cubic Ba$_{3}$NP (Pm$\bar{3}$m) by GGA-PBEsol => a-axis length 5.363 Å, ρ 4.919 g/cm³, mean nearest-neighbour (NN) spacing 2.904 Å
cubic ordered Sn$_{0.25}$Si$_{0.75}$C (P$\bar{4}$3m) by r²SCAN => electron effective mass m* 0.49 m0
Pb2ZrTiO6 (Pmm2), +1.5% biaxial strain in the (001) plane by GGA-PBEsol => mean biaxial stress (tension positive) 1.244 GPa
B2 CoGa (Pm$\bar{3}$m) by PET-OMat-S (machine-learned potential) => ΔE$_{f}$ -0.27 eV per atom [observed: formation enthalpy -71 kJ/mol (B2)]
trigonal ordered Ga$_{0.5}$Al$_{0.5}$N (P3m1), (0001) biaxial strain, ε$_{∥}$ = +2.25%, ε$_{⊥}$ = 0 by HSE06@PBE => calculated electronic band gap 3.62 eV
tetragonal ordered Cd$_{0.5}$Hg$_{0.5}$Se (P$\bar{4}$m2), biaxially strained by -0.5% in the (001) plane by GGA-PBEsol => a-axis length 4.311 Å, cell parameter along the c axis 6.148 Å, ρ 6.845 g/cm³, mean nearest-neighbour (NN) spacing 2.642 Å, shortest Cd nearest-neighbour distance 2.637 Å, maximum distance from Cd to its first-shell neighbors 2.637 Å
monoclinic ScInSi$_{2}$O$_{7}$ (C2) by GGA-PBE => harmonic average of the effective mass of holes over crystal directions 2.434 m0, G$_{Hill}$ 65.19 GPa, Hill-averaged Young's modulus 171.3 GPa, ν$_{VRH}$ 0.314, longitudinal wave velocity of the polycrystalline aggregate 7.664 km s⁻¹
4H-SiC (P63mc), started as P63mc (form 2) by WC => calculated minimum direct energy gap 3.253 eV [observed: SiC (cubic, F-43m): smallest direct gap 6.0 eV (300 K)]
tetragonal ordered BaZr$_{0.5}$Ti$_{0.5}$O$_{3}$ (P4/mmm) by GGA-PBEsol => harmonic average of the effective mass of holes over crystal directions 1.204 m0
monoclinic Ga$_{3}$In$_{3}$As$_{2}$Sb$_{4}$ (Cm) by GGA-PBEsol => ΔE$_{f}$ -0.11 eV per atom
orthorhombic Na$_{2}$FeO$_{3}$ (sodium iron oxide) (Cmc2$_{1}$) by GGA-PBEsol => calculated minimum direct energy gap 0.291 eV
trigonal ordered VMoS$_{0.5}$Se$_{3.5}$ (P3m1), in the Nb$_{2}$Mo$_{2}$SSe$_{7}$ lattice by rev-vdW-DF2 => net magnetization 0.14 μ_B/atom
hexagonal SnBeS$_{2}$ (tin beryllium sulfide) (P$\bar{6}$m2) by GGA-PBE => harmonic average of the effective mass of holes over crystal directions 1.750 m0
hexagonal HfZr$_{2}$N$_{3}$ (hafnium zirconium nitride) (P$\bar{6}$m2) by PET-OMAD-S (machine-learned potential) => lowest zone-centre optic mode frequency (negative when imaginary) 71.45 cm^-1
cubic intermetallic LiGa$_{3}$ (Pm$\bar{3}$m) by r²SCAN (remark: doubtful) => mean magnitude of the group velocity on the Fermi surface 13.43 10⁵ m/s
tetragonal GeBiGaS$_{4}$ (I$\bar{4}$m2), in the GeBiSbS$_{4}$ lattice by LDA (remark: doubtful) => near-Fermi-level density of states (DOS, window half-width ≈ 0.2 eV) 0.111 states/eV per atom